Computed values

With transition-state theory on HSE06-D3(BJ)//r2SCAN+rVV10, we obtain for the reaction O-AlMe(OiPr)* + N2O → O-Al(OMe)(OiPr)* + N2 (oxidant's insertion; following O-H* + AlMe2(OiPr) → O-AlMe(OiPr)* + CH4; the grafted Al is bonded to one O and one OH of the surface) on α-cristobalite SiO$_{2}$(101) surface with 4.9 single silanol groups/nm² (lateral cell size 1.63 nm²) (remark: not checked against measurements) a log_10 r for barrier crossing from the gas phase (r in s⁻¹ per unoccupied site, p = 1 Torr, T = 100 °C) of -21.5, a log_10 r for barrier crossing from the gas phase (r in s⁻¹ per unoccupied site, p = 1 Torr, T = 200 °C) of -16.4, a log_10 r for barrier crossing from the gas phase (r in s⁻¹ per unoccupied site, p = 1 Torr, T = 300 °C) of -13.0, a log_10 r for barrier crossing from the gas phase (r in s⁻¹ per unoccupied site, p = 1 Torr, T = 400 °C) of -10.6, a log10 k for the surface reaction of the adsorbed reactant (k in s⁻¹, 100 °C) of -14.9 and a log10 k for the surface reaction of the adsorbed reactant (k in s⁻¹, 200 °C) of -9.1.
Calculations on the etch step (*Ge)(*GeF)GeF2 + HCl(g) → (*Ge)GeClF2 + *GeHF (HCl breaking the Ge-Ge chain bond; once the site has reacted with 1 F2) on Ge(110), with one F on each top Ge atom (1.36 nm² cell) with transition-state theory on RPBE//r2SCAN+rVV10 (remark: r2SCAN+rVV10 missed its lab check on barriers) yield a common logarithm of the rate in s⁻¹ per empty site for crossing the barrier from the gas at 1 Torr and 25 °C of -18.9, a common logarithm of the rate in s⁻¹ per empty site for crossing the barrier from the gas at 1 Torr and 250 °C of -9.3 and a common logarithm of the rate in s⁻¹ per empty site for crossing the barrier from the gas at 1 Torr and 600 °C of -4.1.